First-principles data

Crystal  Space group  System  Method  Remark  Result
Zn2Al3InO8  R-3m, no. 166  -  PBEsol  -  mean electron effective mass 0.30 electron masses
Ta2Sn  P63/mmc, no. 194  -  PET-OMat-S (machine-learned potential)  -  lowest optical phonon at the zone centre (negative if imaginary) -100.6 cm⁻¹
TiMo2  P4/nmm, no. 129  -  HISS  -  calculated band gap 0.00 eV
Ga2AlB3N2P4  Cm, no. 8  biaxial ε∥ = -0.75%, (001) plane  PET-OMAD-S (machine-learned potential)  without LO-TO splitting  highest zone-center phonon frequency 910 cm⁻¹
Cd2HgIn3Sb3S3  Cm, no. 8  -  AM05  -  formation energy -0.26 eV per atom
Li2CrOBr5  Cm, no. 8  -  PBEsol+U  -  net magnetic moment 0.11 μB per atom
Ca2PtO4  Pbam, no. 55  -  r2SCAN+rVV10  -  mean electron effective mass 0.94 electron masses
Sn3Se4Te2  P3m1  at 1 GPa  r2SCAN+D3(BJ)-ATM+SOC  -  calculated band gap 0.00 eV